Calculated properties

formula & space group & system & method & remark & result \\
\hline
adsorbate-free Ge(100)-p(2×2) with tilted Ge–Ge dimers & - & etch step PF3(g) → F (on 1 Ge) + PF2 (on 1 Ge) (PF3 breaking its P-F bond), computational cell spanning 1.28 nm² in the surface plane & transition-state theory on r2SCAN+rVV10 & not checked against measurements; a higher saddle may lie on the way & log10 of the elementary-step rate per free surface site in s⁻¹ from the gas at p = 1 Torr and T = 250 °C 2.8; log10 of the elementary-step rate per free surface site in s⁻¹ from the gas at p = 1 Torr and T = 600 °C 2.5; log₁₀ of the surface reaction rate constant k (s⁻¹) from the adsorbed state at 25 °C 3.0; log₁₀ of the surface reaction rate constant k (s⁻¹) from the adsorbed state at 250 °C 7.2; log₁₀ of the surface reaction rate constant k (s⁻¹) from the adsorbed state at 600 °C 9.4 \\
Er-substituted GaN in the zinc blende structure, with an Er cation site fraction of 50% & - & cell and ions relaxed to zero stress, single Ga$_{24}$Er$_{24}$N$_{48}$ SQS cell & DFT-PBEsol & not checked against measurements & a-axis lattice parameter 4.836 Å \\
(101) surface of α-cristobalite SiO$_2$ with a single-silanol density of 4.9 nm⁻² & - & C atom (in C4H11O2Si; bonded to 3 H and C) of the adsorbed product of the step O-Si(nPr)(OMe)2* + H2O → O-Si(nPr)(OH)(OMe)* + MeOH (earlier: Si(nPr)(OMe)3 binds at O-H and loses OMe as MeOH), surface coverage 0.61 nm⁻² & r2SCAN on r2SCAN+rVV10 geometries & the product may have lower forms & net Bader charge of the carbon atom in the ground state 0.04 e; final-state Bader charge of C, including the core-hole charge -1.10 e; extra electrons in the adsorbate's Bader volumes with the core hole relative to the ground state (overestimate of charge transfer) 0.05 \\
Cu & #225 & substitutional Cl-P pair (both on Cu sites), 108-site supercell, 3.09 Å apart, on lattice sites 2.53 Å apart, sharing no host neighbours & DFT-r2SCAN & - & minimum P-Cu distance 2.34 Å; displacement of P from the ideal lattice site 0.22 Å \\
a-InGaZnO$_4$ at a low density of 5.24 g/cm³ & - & In atom (bonded to 5 O at 2.06 to 2.27 Å) (the lower in coupling of 2 such), defect-free, melt-quenched sample 5 & HSE06 on r2SCAN geometries & such values missed their lab check, which had only other elements; a learned potential made the glass & ¹¹⁵In quadrupole coupling C_Q (eQV_zz/h) 112 MHz \\
extra Al atom adsorbed on the terminating Al/Rh layer of CsCl-type RhAl(110) & - & unreconstructed surface & RPBE + transition-state theory with r2SCAN vibrations & the same calculation in r2SCAN missed its lab check on pure metals' adatoms & log10 D of the defect itself, not weighted by its concentration, in cm²/s at 300 °C along [001] -6.9; common logarithm of the surface mass-transport product δD (cm³/s) for diffusion along [001] in stoichiometric material at 100 °C -29.2; common logarithm of the surface mass-transport product δD (cm³/s) for diffusion along [001] in stoichiometric material at 300 °C -22.4; common logarithm of the surface mass-transport product δD (cm³/s) for diffusion along [001] in stoichiometric material at 400 °C -20.5 \\
B4 ZnO with 4.17 uncompensated O vacancies per 100 O sites & - & no applied stress or strain, modeled with a Zn$_{48}$O$_{46}$ cell & DFT-HSE06 & not checked against measurements & piezoelectrically stiffened longitudinal sound velocity along the c axis 6.10 km/s \\
bare W(110) & - & reaction HfCp2Me2 → Hf(C5H5)2Me* + Me* (HfCp2Me2 = bis(cyclopentadienyl)dimethylhafnium) at a full inhibitor layer of butylphosphonic acid (bound by BuPO3H2 → PC4H10O3* + ½ H2; 5.4 per nm²), 1.48 nm² cell, gas at 10 Pa & transition-state theory on optB88-vdW//r2SCAN+rVV10 & not checked against measurements; a surface atom is drawn up, over an unknown barrier; from a constrained structure, not a true saddle; its electronic state is in doubt; the final products' energy is unknown; the inhibitors move aside, over an unknown barrier; with estimated vibrations & lg(r$_{net}$ / s⁻¹) per site, competing pathways excluded, T = 150 °C -132.6; lg(r$_{net}$ / s⁻¹) per site, competing pathways excluded, T = 250 °C -108.0; lg(r$_{net}$ / s⁻¹) per site, competing pathways excluded, T = 350 °C -91.3 \\
zinc-blende InSb & - & iron interstitial, atoms exchanged with reservoirs of the pure elements & rev-vdW-DF2 with HSE06 band edges & an unsure finite-size correction; a lower state may be missing; not checked against measurements & energy of defect formation with the Fermi level at the gap centre 2.08 eV; most stable charge state with the Fermi level at midgap 2 e \\
Si-terminated CoSi$_2$(111) with one Si atom in the surface plane replaced by Al & - & - & RPBE on rescaled rev-vdW-DF2 geometries & the same calculation in rev-vdW-DF2 missed its lab check on pure metals; the thin clean slab is slightly more stable with its upper planes slid & E$_f$(Al_Si) with respect to solid Al and Si 0.30 eV; segregation energy E$_{seg}$ with respect to the same type of site at a depth of 6.1 Å (negative if this site is favoured) 0.19 eV \\
α-Al$_2$O$_3$ & #167 & rhodium-on-aluminum substitution, net magnetization 1 μB (q = -1), 2 μB (q = -2) & DFT-r2SCAN & such values missed their lab check & luminescence band width at 0 K for capture of a hole by the defect with charge -2 0.70 eV \\
an isolated pair of neutral Mo and In atoms & - & lowest electronic state found, head-on collision, by centre-of-mass energy & scalar-relativistic CCSD(T) & not checked against measurements & distance of closest approach r$_0$ at E = 1 eV 2.193 Å; distance of closest approach r$_0$ at E = 3 eV 2.033 Å; distance of closest approach r$_0$ at E = 100 eV 1.203 Å; distance of closest approach r$_0$ at E = 300 eV 0.939 Å; distance of closest approach r$_0$ at E = 1000 eV 0.700 Å; distance of closest approach r$_0$ at E = 3000 eV 0.4983 Å \\
Cp adsorbed on Co/Si-terminated CoSi(100) & - & - & rev-vdW-DF2 & - & nearest-neighbour C_ads–Si_surf distance 2.01 Å; nearest-neighbour C_ads–Co_surf distance 2.13 Å; r$_{max}$(C–C), adsorbate-internal bonds 1.50 Å \\
gas-phase DEA reaction SnClBr + e⁻ → SnBr + Cl⁻ & - & - & r2SCAN-D4//ωB97X-D3(BJ) & not checked against measurements & thermochemical threshold E$_{th}$(0 K) 0.36 eV \\
monoclinic HfO$_2$ & - & carbon-on-oxygen substitution neighboring a copper interstitial, most stable geometry for each charge state & DFT-HSE06 & not checked against measurements & (0/−) acceptor level above the valence band 2.88 eV; pressure coefficient of ε(0/-1) − E$_V$ 9 meV/GPa; ∂(E$_{CBM}$ − ε(0/-1))/∂P -9 meV/GPa \\
reaction Hf(HN(CH3)2)(N(CH3)2)N* → Hf(N(CH3)2)N* + HN(CH3)2* on Hf/N-terminated HfN(100) & - & - & r2SCAN+rVV10//rev-vdW-DF2 & this method puts whole depositions too far uphill; the program warned about an electronic state & reaction energy with each species adsorbed separately 0.22 eV \\